clean TiN(100) slab, C atom (in CO; bonded to O, and to Ti of the surface) of the adsorbed product of the step Ru(dmbd)(CO)3 → Ru(dmbd)(CO)2* + CO* (dmbd = 2,3-dimethylbutadiene), coverage 0.86 per nm² / RPBE ΔSCF on r2SCAN+rVV10 geometries (remark: not checked against measurements; the product may have lower forms) / C 1s XPS chemical shift vs. C bonded to O and Ru in the free Ru(dmbd)(CO)3 molecule, corrected by adding the bare surface's work function: -4.41 eV
single Co adatom on Si-substituted Ru(0001) (Si in 1/4 of the top layer) / GGA-PBEsol (remark: the added element's arrangement is assumed) / adatom–Si bond length (shortest) at the most stable site: 2.19 Å / height above the topmost atom of the clean surface at the most stable adsorption site: 1.36 Å / Bader charge in the ground-state adsorption site: -0.16 e / size of the adatom's Hirshfeld spin moment at its lowest-energy binding site: 1.17 Bohr magnetons
the gas-phase dissociative electron attachment e⁻ + ZnH(SiMe3) → Zn(SiMe3) + H⁻ / CCSD(T)//ωB97X-D3(BJ) (remark: not checked against measurements) / 0 K thermochemical limit for the reaction: 2.49 eV
unsupported c-HfO2(111) film (P-43m, 4 cation layers), bare, held to its symmetry / r2SCAN+rVV10 (remark: not checked against measurements; keeps its phase only while its symmetry is held) / mean cation Bader charge QB in cation layer 1 from the higher-vacuum-level side: 2.67 e / mean cation Bader charge QB in cation layer 2 from the higher-vacuum-level side: 2.69 e / mean cation Bader charge QB in cation layer 3 from the higher-vacuum-level side: 2.69 e / mean cation Bader charge QB in cation layer 4 from the higher-vacuum-level side: 2.67 e
loss of Cl⁻ from IrCl2Br on gas-phase electron attachment to leave neutral IrClBr / PBE0-D3(BJ)//ωB97X-D3(BJ) (remark: not checked against measurements) / 0 K thermochemical limit for the reaction: -0.89 eV
wurtzite beryllium oxide [P63mc, #186], C_{O} center / r2SCAN meta-GGA (remark: this charge state isn't settled) / minimum C–O interatomic distance in charge state +6: 1.41 Å / C displacement from the ideal lattice site, charge state +6: 1.61 Å / minimum C–O interatomic distance in charge state +4: 1.31 Å / C displacement from the ideal lattice site, charge state +4: 1.53 Å / minimum C–O interatomic distance in charge state +3: 1.27 Å / C displacement from the ideal lattice site, charge state +3: 0.75 Å
diamond cubic silicon [Fd-3m, #227], C_{Si}–Sb_{Si} complex, charge 0, spin 1/2, about C3v symmetry, nucleus: Si with 4 Si at 2.35 to 2.37 Å, 5.63 Å from the atom with the most spin, mean of 3 alike / HSE06 hybrid DFT / spin-up minus spin-down electron count in the atom's Voronoi cell: 0.010 electrons / integrated s spin density inside the atomic PAW sphere: 0.002 electrons / p-orbital spin population in the atom's PAW sphere: 0.003 electrons
gaseous Os(OH)4, name: tetrahydroxoosmium / ωB97X-D3(BJ) (remark: a ground state's spin is unsure) / shortest distance from the central osmium atom to a ligand oxygen atom: 1.848 Å / longest center-to-ligand Os–O distance: 1.923 Å / θ_min(O–Os–O): 88 ° / largest oxygen–osmium–oxygen bond angle: 179 °
bare (0001) surface of α-Al2O3, Si atom (in C3H9Si; bonded to 3 C, and to O of the surface) of the adsorbed product of the step SiMe3(NMe2) → SiMe3* + NMe2*, coverage 0.73 per nm² / r2SCAN ΔSCF on r2SCAN+rVV10 geometries (remark: its lab check passed, but had no case like this; the product may have lower forms) / Si 2p3/2 BE (vs. E_vac of the adsorbate-free surface, one-point calibration to experiment): 105.38 eV
Gd,Ti-codoped t-HfO2 (P42/nmc) with 6.25% Gd and 3.12% Ti on the cation sublattice and 1.56% of O sites vacant for charge compensation, stress-free, one quasi-random Hf29Gd2TiO63 cell / DFT-LDA (remark: the same calculation in r2SCAN+rVV10 missed its lab check) / mean static dielectric constant at fixed strain: 38.7 / minimum principal value of the static relative permittivity tensor at fixed strain: 22.4 / median principal value of the static relative permittivity tensor, constant strain: 44.5 / largest principal static dielectric constant at fixed strain: 49.1
In-Ga-Zn oxide (amorphous, 1:2:1 metal atomic ratio), Zn atom (bonded to 4 O at 1.92 to 2.06 Å), defect-free, quenched sample 1 / r2SCAN meta-GGA (remark: such values missed their lab check; a learned potential made the glass; the sign means little, as η is near 1) / C_Q(⁶⁷Zn): 19.2 MHz / electric field gradient asymmetry parameter: 0.93
a-InGaZnO4 (cooling rate 3 K/ps), O atom (of those within 4 Å) whose 1s level changes most at an O vacancy (charge +2) / r2SCAN with half a core hole (remark: such values missed their lab check; a learned potential made the glass; some sites aren't minima in HSE06; some sites include a lasting rearrangement of the glass) / highest O K-edge XAS centroid among 16 sites (528–548 eV window, 1 eV broadening, aligned to the experimental peak of ZnO): 539.42 eV / dispersion (1 s.d.) of oxygen K-edge X-ray absorption centroids across 16 sites: 0.37 eV / E_onset(defect) − E_onset(defect-free) for the O K edge of the same atom, averaged over 16 sites: -0.05 eV / lowest value over 16 sites of the oxygen K-edge X-ray absorption onset shift, referenced to the same atom without the defect: -1.15 eV / O K-edge absorption onset shift relative to the same atom without the defect, maximum over 16 sites: 1.28 eV / standard deviation (1σ) of the O K-edge absorption onset shift over 16 sites: 0.57 eV
interstitial K in amorphous SiBCN containing 8% H, charge +1, Fermi level at mid-gap, mean over cells' lowest sites / r2SCAN meta-GGA (remark: not checked against measurements; the glass is a bond-switching model; the guest binds to a flaw of the glass in some cells; the glass settled further in some cells) / solution energy with respect to elemental bulk K: -1.69 eV / incorporation energy relative to an isolated K atom: -2.53 eV
reaction TaNI* + H* → TaN* + HI* on N-terminated ε-TaN(10-11) / harmonic transition-state theory on RPBE//rev-vdW-DF2 (remark: only an estimate, as no saddle converged) / log10 k_fwd (s⁻¹ per site, unit coverages) at 200 °C: -19.0 / log10 k_fwd (s⁻¹ per site, unit coverages) at 300 °C: -13.5 / log10 k_fwd (s⁻¹ per site, unit coverages) at 400 °C: -9.7 / common logarithm of the rate constant of the back reaction in s⁻¹ per site, at 300 °C and unit coverages: 8.2
the reaction SiH3Cl* → SiH3* + Cl* on Si-terminated Mo5Si3(110) / RPBE//rev-vdW-DF2 (remark: a lower path, on which other bonds change too, may exist; it probably has a faster way to split) / barrier height from the adsorbed reactant to the transition state: 1.21 eV / apparent activation energy relative to the gas-phase reactant: 0.66 eV
In-Ga-Zn oxide (amorphous, 2:1:2 metal atomic ratio), O atom (bonded to 2 In and 2 Zn; 3.73 Å from the defect) at interstitial H (charge +1; as a hydroxyl; nearest metals In at 2.5 Å, In at 2.7 Å, In at 2.8 Å, Zn at 2.8 Å and In at 2.9 Å) / HSE06 on r2SCAN geometries (remark: such values missed their lab check; a learned potential made the glass; includes a lasting rearrangement of the glass) / C_Q(¹⁷O): -1.29 MHz
thermal atomic layer deposition of Al3Ta on the Al-terminated Al3Ta(110) surface using TaCp(CO)4 followed by Al(CH3)3, doses: 10 Pa for 2 s then 100 Pa for 10 s, with 5 s purges / a mean-field microkinetic model on optB88-vdW//rev-vdW-DF2 (worse than guessing on published processes) (remark: this model missed its lab check; the model has no sink for the precursor's carbon, so any that stays limits growth; no growth of Al3Ta, with solid TaC favoured; that may be false, as this functional puts deposition too far uphill) / net areal density of Al atoms added per cycle at 100 °C: 0.00 atoms/nm² / net areal density of Ta atoms added per cycle at 100 °C: 0.00 atoms/nm² / net areal density of Al atoms added per cycle at 200 °C: 0.00 atoms/nm² / net areal density of Ta atoms added per cycle at 200 °C: 0.00 atoms/nm² / net areal density of Al atoms added per cycle at 300 °C: 0.00 atoms/nm² / net areal density of Ta atoms added per cycle at 300 °C: 0.00 atoms/nm²
bare TiN(100) versus amorphous Si3N4 with 4.3 NH2 and 4.3 NH per nm², initial uptake of RuO4 after the inhibitor trimethoxy(phenyl)silane (100 Pa; a layer with a one-molecule gap in each cell wherever it stays), precursor at 10 Pa / transition-state theory on optB88-vdW//r2SCAN+rVV10 (no better than guessing on published processes) (remark: r2SCAN+rVV10 missed its lab check on sticking probabilities; first steps on ideal surfaces, not a film's selectivity; one patch of a glass that a learned potential made; the slab has a lower form; this approach missed its lab check on selectivity; uptake on TiN(100) may be too high) / log₁₀ of the uptake-rate ratio of TiN(100) to Si3N4 at 150 °C: 7.9 / log₁₀ of the uptake-rate ratio of TiN(100) to Si3N4 at 250 °C: 7.3
amorphous porous organosilicate (SiCOH) with a 2:3 molar ratio of methyl groups to silicon (Si27C18O45H54 structural model), one CO2 molecule, at one cell's bottleneck, centred 2.39 Å from the nearest atom of the undisturbed glass, closest contact O to H 2.54 Å / transition-state theory on r2SCAN+rVV10 (remark: not checked against measurements; the glass is a bond-switching model; may hold only below about 10^5 Pa; the gas only turns or shifts at the saddle; a lower path may be missing; the top is approximate, as no saddle converged; uncertain by an order of magnitude or more; a real film may be far more permeable) / decimal logarithm of the permeability P (mol m⁻¹ s⁻¹ Pa⁻¹) of that simulation cell in the dilute-gas limit at 25 °C: -11.5
SiCl3F on the Co/Si-terminated (100) surface of CoSi / detailed balance with unit sticking on r2SCAN+rVV10//rev-vdW-DF2 (remark: the same calculation in rev-vdW-DF2 missed its lab check on binding energies; the slab's lower magnetic state isn't used) / base-10 logarithm of the desorption rate constant in s⁻¹ at 200 °C: 9.6 / base-10 logarithm of the desorption rate constant in s⁻¹ at 300 °C: 10.7 / base-10 logarithm of the desorption rate constant in s⁻¹ at 400 °C: 11.4
the gas-phase reaction SeH(NEtMe) → Se + HNEtMe / ωB97M(2)//PBE0-D3(BJ) (remark: not checked against measurements; the products need a change of spin) / ΔH‡_298K for a single step: 138.4 kJ mol⁻¹
Rh(CH3NC(CH3)NCH2) adsorbed on Rh(111) / optB88-vdW//rev-vdW-DF2 (remark: the same calculation in rev-vdW-DF2 missed its lab check) / formation energy ΔEf with respect to solid rhodium and gaseous CH4, NH3 and H2: 4.54 eV
amorphous indium gallium oxide with an atomic In:Ga ratio of 3:1, O atom (bonded to 3 In and 1 Ga; 3.51 Å from the defect) at interstitial H (charge -1; as H on metal; nearest metals In at 1.8 Å, In at 2.0 Å, Ga at 2.8 Å, In at 3.0 Å and Ga at 3.7 Å) / r2SCAN meta-GGA (remark: such values missed their lab check; a learned potential made the glass; usually not the lowest form at this charge) / C_Q(¹⁷O): 1.95 MHz / electric field gradient asymmetry parameter: 0.45
wurtzite gallium nitride [P63mc, #186], P_{N}–H_{i} complex, charge 0, spin 1/2, about Cs symmetry, nucleus: N with 4 Ga at 1.94 to 1.96 Å, 4.93 Å from the atom with the most spin / HSE06 hybrid DFT (remark: this charge is never the stable one) / p-orbital spin population in the atom's PAW sphere: 0.024 electrons